Relaxed structures from a DFT study of the reaction C6H13S* → C6H13* + S* at a full inhibitor layer of hexanethiol (bound by HexSH → C6H13S* + ½ H2; 5.9 per nm²) on bare Mo(110)

They can include metastable forms and reference structures, such as a clean host or a free molecule. Learned potentials proposed many of the starting structures, and made any amorphous part.

A slab (C48H105Mo88S9), relaxed in r2SCAN+rVV10 with the first 44 atoms held:
250
Lattice="12.9631 0 0 -6.1003 11.8623 0 0 0 32.5" pbc="T T F"
Mo 6.482 0 6
Mo 9.15 0.539 6
Mo 11.819 1.078 6
Mo 1.525 1.618 6
Mo 4.194 2.157 6
Mo 6.863 2.696 6
Mo 9.532 3.235 6
Mo -0.762 3.774 6
Mo 1.906 4.314 6
Mo 4.575 4.853 6
Mo 7.244 5.392 6
Mo -3.05 5.931 6
Mo -0.381 6.47 6
Mo 2.288 7.01 6
Mo 4.957 7.549 6
Mo 7.625 8.088 6
Mo -2.669 8.627 6
Mo 0 9.166 6
Mo 2.669 9.706 6
Mo 5.338 10.245 6
Mo -4.957 10.784 6
Mo -2.288 11.323 6
Mo 0 0 8.223
Mo 2.669 0.539 8.223
Mo 5.338 1.078 8.223
Mo 8.007 1.618 8.223
Mo 10.676 2.157 8.223
Mo 0.381 2.696 8.223
Mo 3.05 3.235 8.223
Mo 5.719 3.774 8.223
Mo 8.388 4.314 8.223
Mo -1.906 4.853 8.223
Mo 0.763 5.392 8.223
Mo 3.431 5.931 8.223
Mo 6.1 6.47 8.223
Mo 8.769 7.01 8.223
Mo -1.525 7.549 8.223
Mo 1.144 8.088 8.223
Mo 3.813 8.627 8.223
Mo 6.482 9.166 8.223
Mo -3.813 9.706 8.223
Mo -1.144 10.245 8.223
Mo 1.525 10.784 8.223
Mo 4.194 11.323 8.223
Mo 9.165 0.514 10.432
Mo 6.869 2.686 10.448
Mo 4.551 4.858 10.442
Mo 7.269 5.377 10.419
Mo -0.391 6.485 10.434
Mo 2.302 6.996 10.434
Mo 4.96 7.556 10.439
Mo 7.627 8.106 10.447
Mo -2.655 8.624 10.423
Mo 2.663 9.722 10.437
Mo 5.358 10.236 10.45
Mo 11.82 1.087 10.456
Mo 1.534 1.617 10.46
Mo 4.205 2.128 10.452
Mo 9.526 3.24 10.477
Mo -0.745 3.762 10.459
Mo 1.919 4.306 10.482
Mo 9.909 5.918 10.476
Mo -0.002 9.18 10.451
Mo -4.968 10.785 10.466
Mo -2.283 11.338 10.458
Mo 0.394 11.86 10.451
Mo 5.7 3.815 12.54
Mo 6.111 6.478 12.537
Mo 7.997 1.627 12.594
Mo 10.672 2.138 12.647
Mo -1.902 4.907 12.644
Mo 0.771 5.439 12.621
Mo 8.782 7.042 12.585
Mo 1.157 8.143 12.57
Mo 3.782 8.644 12.566
Mo -3.822 9.715 12.588
Mo -1.138 10.279 12.597
Mo 4.163 11.348 12.628
Mo 6.844 11.853 12.605
Mo 2.653 0.553 12.659
Mo 5.293 1.112 12.69
Mo 0.324 2.686 12.682
Mo 3.011 3.244 12.676
Mo 3.468 5.975 12.716
Mo -1.511 7.608 12.65
Mo 6.464 9.146 12.73
Mo 1.531 10.814 12.694
Mo 8.357 4.3 12.755
H -0.724 5.893 13.723
S 6.994 2.912 14.366
S 2.198 4.699 14.42
S 9.545 5.602 14.41
S 4.894 7.405 14.374
S -0.217 8.809 14.439
S -5.182 10.338 14.456
S 3.834 1.322 14.64
S -1.059 2.729 14.704
S 2.831 11.595 14.666
H 11.711 0.448 15.55
H 2.53 9.359 15.592
H -2.408 10.979 15.631
H -0.36 6.852 15.805
H 7.903 8.368 15.782
H 5.086 5.637 15.899
C 3.844 0.115 16.05
C 11.941 1.411 16.012
H 2.716 6.79 16.021
C 2.803 10.322 16.03
H 6.897 1.312 16.073
C 7.02 2.393 16.148
H 9.678 3.964 16.082
C 4.848 6.686 16.097
C -0.265 7.908 16.074
C 7.856 9.422 16.077
C 9.747 5.049 16.152
H 0.002 1.395 16.395
H -2.184 5.294 16.419
H 3.828 10.259 16.405
H 4.852 0.164 16.473
H 8.034 2.589 16.503
H 0.731 8.062 16.495
H 5.767 9.415 16.53
H -4.148 9.703 16.518
H 4.98 2.901 16.584
H -2.33 8.227 16.57
H 1.801 0.296 16.654
H 9.941 1.767 16.657
H 7.734 5.527 16.725
H 5.671 7.138 16.654
H 0.821 10.782 16.705
C 3.502 6.821 16.783
C 5.967 3.003 17.049
C -1.344 8.366 17.031
C 6.707 9.705 17.015
C 2.792 0.498 17.074
C 10.945 1.787 17.095
C 8.749 5.622 17.131
C 1.841 10.785 17.112
H 2.833 1.58 17.248
H 6.145 4.075 17.185
H 3.483 4.734 17.233
H -1.234 9.44 17.222
H 6.636 10.78 17.207
H 8.931 6.693 17.274
H 3.424 7.788 17.287
H 11.136 2.819 17.41
H 2.069 11.829 17.361
H 1.152 5.693 17.463
C 3.273 5.671 17.762
H 7.033 7.886 18.124
H 4.591 11.731 18.051
H 5.864 1.217 18.243
H -1.427 6.53 18.158
H 1.645 8.921 18.202
H -3.144 10.545 18.228
C 10.97 0.892 18.328
H 8.665 3.816 18.287
C 1.851 5.603 18.303
C -1.25 7.596 18.348
C 6.874 8.952 18.332
C 5.997 2.294 18.404
H 1.775 3.468 18.357
C 1.888 9.971 18.402
C -3.14 11.627 18.4
C 8.858 4.881 18.46
H 3.991 5.731 18.591
H 11.993 0.84 18.722
H -0.574 4.268 18.709
H -0.222 7.659 18.721
H 6.994 2.404 18.847
H 9.894 4.935 18.819
H 4.779 8.778 18.758
H 7.787 9.297 18.833
H 2.913 9.974 18.793
H -2.153 11.86 18.819
H 9.017 1.458 19.035
H 3.952 2.624 18.98
C 1.565 4.3 19.04
H 1.658 6.456 18.967
H -5.196 11.685 19.015
H -3.23 8.046 19.083
H -0.087 10.496 19.081
H 6.886 5.347 19.176
C 5.69 9.103 19.275
C 1.883 0.109 19.419
C 10.041 1.393 19.428
C 4.952 2.778 19.399
C -2.193 8.079 19.441
H 5.051 3.86 19.546
C 0.132 4.189 19.541
C 7.921 5.388 19.543
H 5.545 10.162 19.515
C 0.942 10.513 19.466
H 1.842 1.198 19.561
H 10.325 2.417 19.702
H 8.129 6.445 19.745
H -1.982 9.132 19.662
H 1.174 11.57 19.653
H 2.261 4.193 19.879
H -0.048 3.232 20.038
H -0.103 4.986 20.251
H 5.989 7.248 20.305
H 3.647 11.362 20.395
H -2.278 6.21 20.492
H 5.009 0.989 20.587
H 7.88 3.528 20.607
C 5.843 8.301 20.56
H 0.81 8.683 20.583
H -3.924 10.203 20.596
C 10.044 0.517 20.673
C 5.052 2.072 20.746
C -2.072 7.261 20.722
C 8.032 4.588 20.835
C 1.004 9.745 20.78
C -4.012 11.282 20.761
H 3.733 8.096 20.995
H 11.069 0.441 21.054
H -1.033 7.293 21.07
H 6.756 8.62 21.079
H 6.037 2.272 21.185
H 9.057 4.665 21.218
H 2.022 9.796 21.178
H -3.055 11.602 21.189
H 2.972 2.269 21.327
H 8.098 1.111 21.418
H -1.001 10.241 21.44
H 6.877 11.171 21.362
H 6.019 4.963 21.545
H 8.924 7.732 21.506
C 4.647 8.432 21.492
C 3.965 2.491 21.726
C -5.137 11.55 21.749
C 9.128 1.031 21.774
C -2.997 7.731 21.836
H 4.495 9.471 21.796
C 0.023 10.264 21.822
H 0.843 0.759 21.93
H 4.006 3.565 21.924
C 7.048 5.027 21.91
H 9.437 2.025 22.11
H 0.249 11.299 22.09
H 7.226 6.062 22.211
H -2.752 8.747 22.152
H 4.775 7.834 22.397
H 9.128 0.368 22.642
H 4.063 1.972 22.682
H -2.929 7.084 22.713
H 0.051 9.668 22.736
H -4.955 11.066 22.711
H 7.123 4.4 22.801
